Within r²SCAN, fluorine trapped by the nitrogen vacancy in Ta₄N₅ (I4/m, tetragonal) (energetically preferred site on the nitrogen sublattice, fluorine adjacent to 4 Ta and 12 N) (remark: not checked against measurements; includes the vacancy's move to another kind of site) is found to have a binding energy of interstitial F to the vacancy (positive if they attract, without zero-point energy) of 3.09 eV and a binding energy of interstitial F to the vacancy (positive if they attract, with zero-point energy) of 3.12 eV.